Computed values

crystal & system & method & remark & log₁₀ of the forward reaction rate (s⁻¹) including zero-point energy at 125 °C & log₁₀ of the forward reaction rate (s⁻¹) including zero-point energy at 400 °C & base-10 logarithm of the reverse rate constant (s⁻¹) including zero-point energy at 125 °C & base-10 logarithm of the reverse rate constant (s⁻¹) including zero-point energy at 400 °C \\
\hline
ordinary Si-Si bond in the interfacial region of SiO$_{2}$ on relaxed Si$_{0.5}$Ge$_{0.5}$(001) & 0.7 Å into the Si0.5Ge0.5 from interface 2, total charge 0, reaction: Si-Si + H2 → Si-H + H-Si & r2SCAN + transition-state theory with a kT/h prefactor & one path at one site in one model; not checked against measurements & -12.1 & -1.6 & 0.0 & 5.5 \\